Simulation summary

PBEsol gives the hafnium tin sulfide HfSnS₂ in R-3m, No. 166 a bulk resistivity × MFP, directional mean of 13.20 10⁻¹⁶ Ω m², an in-plane ρ_0 × λ (⊥ c) of 11.07 10⁻¹⁶ Ω m², a product of resistivity and electron mean free path along the c direction of 21.51 10⁻¹⁶ Ω m² and a Poisson's ratio (Voigt–Reuss–Hill average) of 0.347. PBEsol gives Hf₂BTe in R-3m, No. 166 a bulk resistivity × MFP, directional mean of 15.41 10⁻¹⁶ Ω m², an in-plane ρ_0 × λ (⊥ c) of 10.88 10⁻¹⁶ Ω m², a product of resistivity and electron mean free path along the c direction of 92.74 10⁻¹⁶ Ω m², a Poisson's ratio (Voigt–Reuss–Hill average) of 0.228, a polycrystalline longitudinal elastic wave velocity v_l of 4.664 km s⁻¹ and a transverse wave speed c_T in a polycrystalline solid of 2.767 km s⁻¹. GAM gives the Cd-Zr-Ni compound CdZrNi₂ in P4/mmm, No. 123 a bulk resistivity × MFP, directional mean of 10.05 10⁻¹⁶ Ω m², an in-plane ρ_0 × λ (⊥ c) of 10.90 10⁻¹⁶ Ω m², a product of resistivity and electron mean free path along the c direction of 8.688 10⁻¹⁶ Ω m², a Poisson's ratio (Voigt–Reuss–Hill average) of 0.284, a polycrystalline longitudinal elastic wave velocity v_l of 4.602 km s⁻¹ and a transverse wave speed c_T in a polycrystalline solid of 2.528 km s⁻¹. PBEsol gives BaLiCu2 in R3m a bulk resistivity × MFP, directional mean of 16.70 10⁻¹⁶ Ω m², an in-plane ρ_0 × λ (⊥ c) of 14.53 10⁻¹⁶ Ω m², a product of resistivity and electron mean free path along the c direction of 23.83 10⁻¹⁶ Ω m², a Poisson's ratio (Voigt–Reuss–Hill average) of 0.349, a polycrystalline longitudinal elastic wave velocity v_l of 3.088 km s⁻¹ and a transverse wave speed c_T in a polycrystalline solid of 1.488 km s⁻¹. PBEsol gives the gold gallium antimonide Au₂GaSb in R-3m, No. 166 a bulk resistivity × MFP, directional mean of 7.714 10⁻¹⁶ Ω m², an in-plane ρ_0 × λ (⊥ c) of 8.723 10⁻¹⁶ Ω m², a product of resistivity and electron mean free path along the c direction of 6.264 10⁻¹⁶ Ω m², a Poisson's ratio (Voigt–Reuss–Hill average) of 0.413, a polycrystalline longitudinal elastic wave velocity v_l of 3.198 km s⁻¹ and a transverse wave speed c_T in a polycrystalline solid of 1.232 km s⁻¹. PBEsol predicts that CaCdYZn in P4mm has a bulk resistivity × MFP, directional mean of 13.81 10⁻¹⁶ Ω m², an in-plane ρ_0 × λ (⊥ c) of 11.45 10⁻¹⁶ Ω m², a product of resistivity and electron mean free path along the c direction of 23.52 10⁻¹⁶ Ω m², a Poisson's ratio (Voigt–Reuss–Hill average) of 0.261, a polycrystalline longitudinal elastic wave velocity v_l of 4.009 km s⁻¹ and a transverse wave speed c_T in a polycrystalline solid of 2.280 km s⁻¹. PBEsol predicts that the Ti-Pt-Au-Ag compound TiPtAuAg in I-4m2, No. 119 has a bulk resistivity × MFP, directional mean of 22.87 10⁻¹⁶ Ω m², an in-plane ρ_0 × λ (⊥ c) of 20.12 10⁻¹⁶ Ω m², a product of resistivity and electron mean free path along the c direction of 31.48 10⁻¹⁶ Ω m², a Poisson's ratio (Voigt–Reuss–Hill average) of 0.368, a polycrystalline longitudinal elastic wave velocity v_l of 4.262 km s⁻¹ and a transverse wave speed c_T in a polycrystalline solid of 1.946 km s⁻¹. PBEsol predicts that the Ba-Cd-Cu compound BaCdCu in P-6m2, No. 187 has a bulk resistivity × MFP, directional mean of 14.42 10⁻¹⁶ Ω m², an in-plane ρ_0 × λ (⊥ c) of 13.07 10⁻¹⁶ Ω m², a product of resistivity and electron mean free path along the c direction of 18.18 10⁻¹⁶ Ω m², a Poisson's ratio (Voigt–Reuss–Hill average) of 0.373, a polycrystalline longitudinal elastic wave velocity v_l of 2.800 km s⁻¹ and a transverse wave speed c_T in a polycrystalline solid of 1.260 km s⁻¹. PBEsol gives Ir2Au in I4/mmm a bulk resistivity × MFP, directional mean of 6.593 10⁻¹⁶ Ω m², an in-plane ρ_0 × λ (⊥ c) of 6.439 10⁻¹⁶ Ω m², a product of resistivity and electron mean free path along the c direction of 6.923 10⁻¹⁶ Ω m², a Poisson's ratio (Voigt–Reuss–Hill average) of 0.330, a polycrystalline longitudinal elastic wave velocity v_l of 4.411 km s⁻¹ and a transverse wave speed c_T in a polycrystalline solid of 2.224 km s⁻¹. PBEsol predicts that the rhodium copper silicide Rh₂CuSi in P4/mmm, No. 123 has a bulk resistivity × MFP, directional mean of 12.17 10⁻¹⁶ Ω m², an in-plane ρ_0 × λ (⊥ c) of 11.21 10⁻¹⁶ Ω m², a product of resistivity and electron mean free path along the c direction of 14.68 10⁻¹⁶ Ω m², a Poisson's ratio (Voigt–Reuss–Hill average) of 0.328, a polycrystalline longitudinal elastic wave velocity v_l of 5.918 km s⁻¹ and a transverse wave speed c_T in a polycrystalline solid of 2.994 km s⁻¹. PBEsol gives the V-Al compound V₂Al in I4/mmm, No. 139 a bulk resistivity × MFP, directional mean of 10.57 10⁻¹⁶ Ω m², an in-plane ρ_0 × λ (⊥ c) of 7.788 10⁻¹⁶ Ω m², a product of resistivity and electron mean free path along the c direction of 37.01 10⁻¹⁶ Ω m², a Poisson's ratio (Voigt–Reuss–Hill average) of 0.243, a polycrystalline longitudinal elastic wave velocity v_l of 7.511 km s⁻¹ and a transverse wave speed c_T in a polycrystalline solid of 4.373 km s⁻¹. PBEsol gives the Ca-La-Zn compound CaLa₂Zn in P4mm, No. 99 a bulk resistivity × MFP, directional mean of 14.57 10⁻¹⁶ Ω m², an in-plane ρ_0 × λ (⊥ c) of 13.34 10⁻¹⁶ Ω m², a product of resistivity and electron mean free path along the c direction of 17.88 10⁻¹⁶ Ω m², a Poisson's ratio (Voigt–Reuss–Hill average) of 0.214, a polycrystalline longitudinal elastic wave velocity v_l of 3.249 km s⁻¹ and a transverse wave speed c_T in a polycrystalline solid of 1.960 km s⁻¹. PBEsol gives Ti2Au in I4/mmm a bulk resistivity × MFP, directional mean of 16.65 10⁻¹⁶ Ω m², an in-plane ρ_0 × λ (⊥ c) of 18.54 10⁻¹⁶ Ω m², a product of resistivity and electron mean free path along the c direction of 13.84 10⁻¹⁶ Ω m², a Poisson's ratio (Voigt–Reuss–Hill average) of 0.337, a polycrystalline longitudinal elastic wave velocity v_l of 4.774 km s⁻¹ and a transverse wave speed c_T in a polycrystalline solid of 2.365 km s⁻¹. PBEsol gives MgNbPt2 in P4/mmm a bulk resistivity × MFP, directional mean of 12.59 10⁻¹⁶ Ω m², an in-plane ρ_0 × λ (⊥ c) of 12.66 10⁻¹⁶ Ω m², a product of resistivity and electron mean free path along the c direction of 12.45 10⁻¹⁶ Ω m², a Poisson's ratio (Voigt–Reuss–Hill average) of 0.268, a polycrystalline longitudinal elastic wave velocity v_l of 4.760 km s⁻¹ and a transverse wave speed c_T in a polycrystalline solid of 2.678 km s⁻¹. PBEsol gives the Ti-Ni-Ga compound TiNi₂Ga in P4/mmm, No. 123 a bulk resistivity × MFP, directional mean of 10.80 10⁻¹⁶ Ω m², an in-plane ρ_0 × λ (⊥ c) of 10.88 10⁻¹⁶ Ω m², a product of resistivity and electron mean free path along the c direction of 10.64 10⁻¹⁶ Ω m², a Poisson's ratio (Voigt–Reuss–Hill average) of 0.358, a polycrystalline longitudinal elastic wave velocity v_l of 5.590 km s⁻¹ and a transverse wave speed c_T in a polycrystalline solid of 2.629 km s⁻¹. PBEsol predicts that the Ba-Sr-Zn-Al compound BaSrZnAl in R3m, No. 160 has a bulk resistivity × MFP, directional mean of 20.61 10⁻¹⁶ Ω m², an in-plane ρ_0 × λ (⊥ c) of 17.62 10⁻¹⁶ Ω m², a product of resistivity and electron mean free path along the c direction of 31.24 10⁻¹⁶ Ω m², a Poisson's ratio (Voigt–Reuss–Hill average) of 0.280, a polycrystalline longitudinal elastic wave velocity v_l of 2.784 km s⁻¹ and a transverse wave speed c_T in a polycrystalline solid of 1.540 km s⁻¹. WC predicts that the Ba-Ca compound BaCa in Cmmm, No. 65 (remark: doubtful) has a bulk resistivity × MFP, directional mean of 21.86 10⁻¹⁶ Ω m². PBEsol predicts that the Ni-Al-Cu compound NiAlCu₂ in I-4m2, No. 119 has a bulk resistivity × MFP, directional mean of 7.768 10⁻¹⁶ Ω m², an in-plane ρ_0 × λ (⊥ c) of 8.721 10⁻¹⁶ Ω m², a product of resistivity and electron mean free path along the c direction of 6.376 10⁻¹⁶ Ω m², a Poisson's ratio (Voigt–Reuss–Hill average) of 0.340, a polycrystalline longitudinal elastic wave velocity v_l of 5.731 km s⁻¹ and a transverse wave speed c_T in a polycrystalline solid of 2.824 km s⁻¹. r2SCAN gives the silver gallium germanide AgGa₂Ge in P4/mmm, No. 123 (remark: doubtful: it relaxed to a cell whose proportions differ from the given one's by over 8%) a bulk resistivity × MFP, directional mean of 8.069 10⁻¹⁶ Ω m², an in-plane ρ_0 × λ (⊥ c) of 8.480 10⁻¹⁶ Ω m², a product of resistivity and electron mean free path along the c direction of 7.356 10⁻¹⁶ Ω m², a Poisson's ratio (Voigt–Reuss–Hill average) of 0.470, a polycrystalline longitudinal elastic wave velocity v_l of 3.272 km s⁻¹ and a transverse wave speed c_T in a polycrystalline solid of 0.772 km s⁻¹. LDA predicts that trigonal BaSi₂ ((11-20) biaxial strain, ε = -2.25%) (remark: doubtful) has a bulk resistivity × MFP, directional mean of 21.36 10⁻¹⁶ Ω m². PBEsol gives ScTaP2 in R-3m a bulk resistivity × MFP, directional mean of 15.50 10⁻¹⁶ Ω m², an in-plane ρ_0 × λ (⊥ c) of 13.50 10⁻¹⁶ Ω m², a product of resistivity and electron mean free path along the c direction of 22.03 10⁻¹⁶ Ω m², a Poisson's ratio (Voigt–Reuss–Hill average) of 0.257, a polycrystalline longitudinal elastic wave velocity v_l of 5.988 km s⁻¹ and a transverse wave speed c_T in a polycrystalline solid of 3.423 km s⁻¹. PBEsol predicts that W2IrCo in P4/mmm has a bulk resistivity × MFP, directional mean of 8.357 10⁻¹⁶ Ω m², an in-plane ρ_0 × λ (⊥ c) of 7.300 10⁻¹⁶ Ω m², a product of resistivity and electron mean free path along the c direction of 11.77 10⁻¹⁶ Ω m², a Poisson's ratio (Voigt–Reuss–Hill average) of 0.279, a polycrystalline longitudinal elastic wave velocity v_l of 5.482 km s⁻¹ and a transverse wave speed c_T in a polycrystalline solid of 3.035 km s⁻¹. PBEsol predicts that the yttrium gold phosphide YAuP in P-6m2, No. 187 has a bulk resistivity × MFP, directional mean of 13.99 10⁻¹⁶ Ω m², an in-plane ρ_0 × λ (⊥ c) of 15.43 10⁻¹⁶ Ω m², a product of resistivity and electron mean free path along the c direction of 11.79 10⁻¹⁶ Ω m², a Poisson's ratio (Voigt–Reuss–Hill average) of 0.307, a polycrystalline longitudinal elastic wave velocity v_l of 4.501 km s⁻¹ and a transverse wave speed c_T in a polycrystalline solid of 2.374 km s⁻¹. PBEsol predicts that the Zn-La-Pt-Au compound ZnLaPtAu in R3m, No. 160 has a bulk resistivity × MFP, directional mean of 14.53 10⁻¹⁶ Ω m², an in-plane ρ_0 × λ (⊥ c) of 12.34 10⁻¹⁶ Ω m², a product of resistivity and electron mean free path along the c direction of 22.52 10⁻¹⁶ Ω m², a Poisson's ratio (Voigt–Reuss–Hill average) of 0.346, a polycrystalline longitudinal elastic wave velocity v_l of 3.519 km s⁻¹ and a transverse wave speed c_T in a polycrystalline solid of 1.709 km s⁻¹.